DFT results

glassy La₀.₅₃Si₀.₂₆Al₀.₂₁O₁.₆₃ was studied in r2SCAN+rVV10 (remark: a learned potential made the glass), where its electronic dielectric constant equals 3.45 and its ε(0) equals 16.5.
glassy Ga₇Se₁₅Te₇₈ was studied in r2SCAN+rVV10 (remark: a learned potential made the glass), where its harmonic lattice specific heat CV at 500 K equals 0.212 J g⁻¹ K⁻¹ and its harmonic lattice specific heat CV at 600 K equals 0.213 J g⁻¹ K⁻¹.
Within r2SCAN+rVV10, glassy Si₀.₂₄B₀.₅₅N₀.₂₁ (2.446 g/cc) (remark: a learned potential made the glass; the alloy has partly unmixed; this method failed its lab check; its conductivities tend to be low) is found to have a 600 K thermal conductivity by the Allen-Feldman (AF) method of 1.30 W/(m·K).
Within r2SCAN+rVV10, glassy Y₀.₄₇Al₀.₃₁Hf₀.₂₂O₁.₆₁ (remark: a learned potential made the glass) is found to have a material density of 5.68 g/cm^3.
Within r2SCAN+rVV10, glassy Hf₀.₄₃Y₀.₃₇La₀.₁₅Al₀.₀₅O₁.₇₁₅ (remark: a learned potential made the glass) is found to have an electronic dielectric constant of 4.12 and an ε(0) of 20.7.
Within r2SCAN+rVV10, amorphous Ge35Sb32S33 (remark: a learned potential made the glass; this method failed its lab check; its conductivities tend to be low) is found to have a κAF(300 K) of 0.178 W/(m·K) and a heat diffusivity at 300 K of 0.124 mm²/s.
Within DFT-HSE06, a Cl dopant on an O site (ClO) in glassy Hf₀.₁₆₆₇Si₀.₁₆₆₇O₀.₆₆₆₇ (remark: this method failed its lab check; a learned potential made the glass) is found to have a σ[ε(+1/0)] over sites, level referenced to the VBM of 0.38 eV.
glassy Si₀.₄La₀.₃₇Al₀.₂₃O₁.₇ was studied in r2SCAN+rVV10 (remark: a learned potential made the glass), where its harmonic lattice specific heat CV at 100 K equals 0.201 J g⁻¹ K⁻¹, its harmonic lattice specific heat CV at 150 K equals 0.297 J g⁻¹ K⁻¹, its harmonic lattice specific heat CV at 200 K equals 0.373 J g⁻¹ K⁻¹, its harmonic lattice specific heat CV at 250 K equals 0.434 J g⁻¹ K⁻¹, its harmonic lattice specific heat CV at 300 K equals 0.482 J g⁻¹ K⁻¹ and its harmonic lattice specific heat CV at 400 K equals 0.550 J g⁻¹ K⁻¹.
glassy Hf₀.₄₆La₀.₃₉Ta₀.₁₅O₁.₈₈ was studied in r2SCAN+rVV10 (remark: a learned potential made the glass; this method failed its lab check; its conductivities tend to be low), where its 100 K thermal conductivity by the Allen-Feldman (AF) method equals 0.398 W/(m·K), its 150 K thermal conductivity by the Allen-Feldman (AF) method equals 0.531 W/(m·K), its 200 K thermal conductivity by the Allen-Feldman (AF) method equals 0.627 W/(m·K), its 250 K thermal conductivity by the Allen-Feldman (AF) method equals 0.694 W/(m·K), its 400 K thermal conductivity by the Allen-Feldman (AF) method equals 0.801 W/(m·K) and its 500 K thermal conductivity by the Allen-Feldman (AF) method equals 0.833 W/(m·K).
glassy Zr₀.₆₃Al₀.₃₇O₁.₈₁₅ was studied in r2SCAN with HSE06's shift (remark: a learned potential made the glass), where its calculated Tauc gap equals 5.350 eV and its n (λ = 633 nm) equals 2.020.
amorphous Hf93Al7 oxynitride with 50% N was studied in r2SCAN+rVV10 (remark: a learned potential made the glass; this method failed its lab check; its conductivities tend to be low), where its κAF(300 K) equals 0.805 W/(m·K) and its heat diffusivity at 300 K equals 0.329 mm²/s.
glassy Zr₀.₅₇Ta₀.₂₇Al₀.₁₆O₂.₀₅₅ was studied in r2SCAN+rVV10 (remark: a learned potential made the glass), where its material density equals 6.025 g/cm^3, its tensile modulus equals 127.804 GPa, its mean coordination of the cations equals 6.082, its bond length (mean) equals 2.056 Å and its formation energy E_f equals -3.404 eV atom⁻¹.